Calculated properties

Compound  System  Functional  Ionization potential (IP) [eV]  observed
zincblende AlN  (110) face, film 9.3 angstroms in thickness  HSE06  6.38  AlN (P63mc): ionisation energy 9.5 eV (air-exposed epitaxial film, unchanged after sputter and anneal, synchrotron ARUPS)